GaAl$_2$As$_3$(11$\bar{2}$0) slab (P3m1, no. 156), 4.0 Å thick layer by HSE06@PBE -> calculated smallest direct gap 2.602 eV
Sn4S5Se2Te (Cm) by PET-MAD-S 1.6 (machine-learned potential) -> B$_0$ 42 GPa
ordered GeS$_{0.5}$Se$_{0.5}$, indium atom occupying a germanium lattice site (next to 2 S and 1 Se) in a sheet, 1/16 substitution by PBEsol (remark: doubtful) -> work function φ 4.4 eV
ε-Ag3Sn (Pmmn), (100) surface, 9.6 Å film by PBE (remark: doubtful: it includes the strain energy of another functional's geometry) -> surface energy 0.5 J m-2
ordered Ga$_{0.75}$Al$_{0.25}$N (Cm, no. 8), neutral vacancy on the gallium sublattice (site 3 of 6), supercell of 32 atoms by PBE -> M$_{tot}$ per cell 2.999 Bohr magnetons, largest local magnetic moment (spin contribution) 0.482 Bohr magnetons
ordered GaS$_{0.5}$Se$_{0.5}$ (P$\bar{6}$m2, no. 187) by MACE-MPA-0+D3(BJ) (machine-learned potential) -> stiffness matrix element C44 11.38 GPa, Poisson's ratio (Hill) 0.262
Ga$_2$AlAs$_3$ (Imm2, no. 44), neutral aluminum-on-gallium antisite defect, 30-atom supercell, referenced to the pure elements by r²SCAN (remark: doubtful: it includes the strain energy of another functional's geometry) -> defect formation enthalpy ΔH$_f$ -0.4 eV
Nb$_3$Al$_5$ (Pmmm, no. 47), gallium atom occupying an aluminum lattice site (site 1 of 4), 1/20 substitution by PBEsol -> substitutional energy 0.1 eV
In$_3$SbAs$_2$ (Cmc2$_1$, no. 36) by PBEsol -> B$_0$ 51 GPa
WSiC$_2$(11$\bar{2}$0) slab (P3m1, no. 156), 4.7 Å thick layer by PBEsol -> DOS within ~0.2 eV of E$_F$ 0.424 states/eV per atom
Ru3Co (Imm2), (100) surface, 5.3 Å film by PBEsol -> surface energy 3.5 J m-2
YHg (Pm-3m), neutral Hg interstitial, 32-atom cell, Y-rich by r²SCAN -> defect formation enthalpy ΔH$_f$ 3.8 eV
Heusler TiRu2Al (Fm-3m), (110) surface, 4.3 Å film by PBEsol -> work function φ 4.7 eV
zinc-blende SiGe (F-43m) by r²SCAN -> calculated energy band gap 0.8 eV [measured: Si0.5Ge0.5 (alloy, amorphous): optical gap = 1.43 eV (film, hydrogenated a-Si,Ge:H, about 50 at.% Ge, magnetron sputtered, Tauc plot)]
In5GaSe6, sheet by SevenNet-l3i5 (machine-learned potential) (remark: doubtful: the cell and its end members may not have kept one structure) -> ΔE$_{mix}$ vs. isostructural 2D InSe and 2D GaSe 7.688 meV atom⁻¹
Mg$_5$ZnO$_6$, (100) slab, t ≈ 13 Å, outermost Mg atoms replaced with Cu by WC -> work function φ 5.4 eV